Simulation summary

* strontium tantalum oxide (SrTa4O8) (space group R3m): DFT-r2SCAN magnetic moment 0.00 μB per atom
* manganese cobalt ruthenium antimonide (MnCoRuSb) (space group F-43m): DFT-r2SCAN magnetic moment 1.25 μB per atom